Simulation summary

formula  space group  case  theory  remark  result
BaPt2GeBi  P21/m  -  PBEsol  -  density of states within about 0.2 eV of the Fermi energy 0.399 states/eV per atom
(0 1 0)-oriented ordered PbS0.2Te0.8 surface  C2/m  6.7 Å film  BEEF-vdW  doubtful: it includes the strain energy of another functional's geometry  surface energy per unit area 0.47 J/m^2
famatinite (Cu3SbS4)  -  substitutional manganese impurity at the copper site (site 1 of 2), 1 in 12  LDA  -  density of states within about 0.4 eV of the Fermi energy 0.332 states/eV per atom; spin polarization near the Fermi level 0.14 %; total spin moment per cell 4.352 μB; maximum spin magnetic moment on a single atom 4.368 μB
TiV5  C2/m  substitutional scandium impurity at the titanium site, 1 in 4  HSE06  -  density of states within about 0.4 eV of the Fermi energy 0.898 states/eV per atom
PrTlTe2  R-3m  -  HLE17  -  calculated band gap 0.00 eV
Rb2PdBr2ClI  Amm2  -  HSE06  -  polycrystalline shear modulus in the Voigt-Reuss-Hill approximation 5.60 GPa; Young's modulus (Voigt–Reuss–Hill average) 14.06 GPa; mixing enthalpy with respect to Amm2 Rb2PdCl3I and Amm2 Rb2PdBr3I 1.354 meV per atom; polycrystalline Poisson's ratio ν (Hill average) 0.256; longitudinal wave velocity of the polycrystalline aggregate 2.177 km/s; S-wave velocity of the polycrystalline material 1.247 km/s
NbRhPtPd  I-4m2  neutral Nb-on-Pd antisite, 32-atom cell  AM05  -  density of states within about 0.4 eV of the Fermi energy 0.650 states/eV per atom
Hf2Ge  I4/mcm  substitutional niobium impurity at the hafnium site, 1 in 16  MS-B86bl  doubtful: it includes the strain energy of another functional's geometry  substitutional energy 0.28 eV
Ti2Pt  I4/mmm  (100) surface, 11.0 Å film  rev-vdW-DF2  doubtful: it includes the strain energy of another functional's geometry  surface energy per unit area 2.49 J/m^2
ordered Zr0.75Ti0.25S2  -  2D sheet  r2SCAN  -  lattice parameter a 7.262 Å; thickness d from the bottommost to the topmost atom 2.918 Å
MgSnF6 (magnesium hexafluorostannate)  R-3  (11-20) surface, 13.3 Å film  r2SCAN  -  E_vac − E_VBM 9.90 eV
(1 0 0)-oriented SrAs surface  Immm  6.9 Å film  HISS  -  E_vac − E_VBM 3.22 eV